Calculated properties

When Cl substituting for S (3-fold site) in Sb2S2Se (C2/m) (1 in 12) is calculated with rVV10 (remark: doubtful), the substitution energy is -0.15 eV.

We ran PBEsol on K_{Cs} in tetragonal Cs2AsBr5 (I4mm, no. 107) (1 in every 8 substituted) and found that its substitution energy is 0.37 eV.

We ran HSE06 on a Pd-on-Au substitution in ZrAuAl$_{2}$ (No. 123) (1/8 substitution) and found that its substitution energy is -0.50 eV.

We ran HSE06 on a Sb-on-Cd substitution (site 3 of 3) in MgCd$_{6}$Te$_{7}$ (No. 8) (1/12 substitution) and found that its substitution energy is 2.55 eV.

When a Cl-on-Te substitution in Sr$_{2}$TeI$_{2}$ (No. 164) (1/7 substitution) is calculated with r2SCAN (remark: doubtful: it includes the strain energy of another functional's geometry), the substitution energy is 0.68 eV.

We ran HSE06 on Be substituting for Al (site 1 of 2) in D022 TaAl3 (I4/mmm) (1 in 27) and found that its substitution energy is 0.57 eV.

When a Mo-on-Y substitution in monoclinic YNbO$_{4}$ (1/4 substitution) is calculated with r2SCAN, the substitution energy is 7.32 eV.

We ran r2SCAN+SOC on a Lu-on-Sc substitution in ScIrRh$_{6}$ (No. 225) (1/4 substitution) (remark: doubtful: it includes the strain energy of another functional's geometry) and found that its substitution energy is 0.46 eV.